Computed values

BaSr2Zn (space group P4/mmm, no. 123) by PBEsol → D(E) averaged from about 0.2 eV below to about 0.2 eV above EF 1.161 states/eV per atom, ⟨vF⟩ 3.095 10⁵ m/s, polycrystalline shear modulus in the Voigt-Reuss-Hill approximation 11.13 GPa, Hill Young's modulus EH 27.00 GPa, C11 37.67 GPa, C12 2.51 GPa
Fe3AlGe(10-11) surface (space group R-3m, no. 166), film thickness 16.8 Å by HSE06 (remark: doubtful) → work function 4.34 eV